Computed values

DFT (PBE) predicts that the (0001) surface plane of Sr3CrN3 (strontium chromium nitride) (P63/m, No. 176) (7.9 Å film) (remark: doubtful) has a surface energy γ of 0.65 J/m².

DFT (PBE) gives the (11-20) surface plane of ZrWC (zirconium tungsten carbide) (P3m1, No. 156) (7.9 Å film) a surface energy γ of 2.59 J/m².

PET-MAD-S 1.6 (machine-learned potential) predicts that the (11-20) surface plane of BeZrB (beryllium zirconium boride) (P-6m2, No. 187) (8.5 Å film) has a surface energy γ of 2.95 J/m².

DFT (PBEsol) predicts that the (100) surface of PbGeSSe (Pmn21) (8.0 Å film) has a surface energy γ of 0.28 J/m².

PET-MAD-S 1.6 (machine-learned potential) gives PbSnSTe(010) (Cm, No. 8) (4.4 Å film) a surface energy γ of 0.17 J/m².

r2SCAN meta-GGA predicts that the (111) surface of cubic Ag2O (Pn-3m) (8.3 Å film) has a surface energy γ of 0.66 J/m².

DFT (PBEsol) predicts that the (010) surface of ZrTiSi4 (Amm2) (3.6 Å film) has a surface energy γ of 2.24 J/m².

DFT (PBE) gives the (100) surface plane of In4AlP5 (indium aluminum phosphide) (Imm2, No. 44) (4.1 Å film) a surface energy γ of 0.50 J/m².

DFT (PBE) predicts that SnGeN2(010) (Ima2, No. 46) (7.8 Å film) has a surface energy γ of 0.93 J/m².

Stillinger-Weber (force field) predicts that the (11-20) surface plane of CdZnS2 (cadmium zinc sulfide) (P3m1, No. 156) (7.9 Å film) has a surface energy γ of 1.01 J/m².

CHGNet 0.3.0 (machine-learned potential) gives the (110) surface of rock-salt ScS (Fm-3m) (7.3 Å film) a surface energy γ of 0.43 J/m².

PBE+D3(BJ) predicts that SnGeSiN4(010) (P21/m, No. 11) (4.7 Å film) (remark: doubtful: it includes the strain energy of another functional's geometry) has a surface energy γ of 2.15 J/m².

PET-OMAD-S+D3(BJ) (machine-learned potential) predicts that zinc-blende ZnS(110) (7.7 Å film) has a surface energy γ of 0.78 J/m².

DFT (PBEsol) gives the (11-20) surface plane of AuInTe2 (gold indium telluride) (P3m1, No. 156) (6.8 Å film) a surface energy γ of 0.20 J/m².

DFT (PBE) predicts that the (10-10) surface plane of MgZnSe2 (magnesium zinc selenide) (P63mc, No. 186) (7.2 Å film) has a surface energy γ of 0.38 J/m².

DFT (PBEsol) gives intermetallic LiAg2(001) (P2/m, No. 10) (20.7 Å film) a surface energy γ of 0.89 J/m².

r2SCAN meta-GGA predicts that the (110) surface plane of LiGaS2 (lithium gallium sulfide) (Pna21, No. 33) (10.1 Å film) (remark: doubtful: it includes the strain energy of another functional's geometry) has a surface energy γ of 0.70 J/m².

DFT (PBEsol) predicts that the (010) surface plane of Ga2AlN3 (gallium aluminum nitride) (Immm, No. 71) (4.2 Å film) has a surface energy γ of 1.17 J/m².

DFT (PBEsol) predicts that the (010) surface of Ga2AlPAs2 (Cm) (5.9 Å film) has a surface energy γ of 0.83 J/m².

r2SCAN meta-GGA gives γ-P3N5(100) (5.2 Å film) a surface energy γ of 1.92 J/m².

Measurements on GaP (zinc-blende, F-43m) find a surface energy of 1.9 J/m² ((110) face). r2SCAN meta-GGA gives the (10-10) surface of wurtzite GaP (P63mc) (9.9 Å film) (remark: doubtful: it includes the strain energy of another functional's geometry) a surface energy γ of 0.78 J/m².

PET-OMat-S (machine-learned potential) predicts that intermetallic Fe2Co(010) (Fmmm, No. 69) (4.0 Å film) has a surface energy γ of 2.38 J/m².

DFT (PBEsol) predicts that the (11-20) surface plane of AlVC2 (aluminum vanadium carbide) (P63mc, No. 186) (6.6 Å film) has a surface energy γ of 2.17 J/m².

PET-OMAD-S (machine-learned potential) predicts that intermetallic TaW2Mo(010) (Cmm2, No. 35) (9.0 Å film) has a surface energy γ of 3.14 J/m².